| compound | case | functional | remark | avg. Bader partial charge prior to modification, surface Hf binding 1 added F [e] | ⟨q_Bader⟩ after modification, surface Hf coordinated by 1 added F [e] | mean length of the intact back bonds to N, O before the modification (surface Hf bonded to 1 F of the added atoms) [Å] | mean length of the intact back bonds to N, O after the modification (surface Hf bonded to 1 F of the added atoms) [Å] |
|---|---|---|---|---|---|---|---|
| aminated monoclinic HfO2(001), with 3.8 bridging NH2 and 3.8 bridging OH per nm², after adsorbing 0.9 HF per nm² | 1.05 nm² cell | r²SCAN+rVV10 | a rebuilt layer, which a real surface needn't reach; the starting surface has a lower form | 2.68 | 2.73 | 2.130 | 2.171 |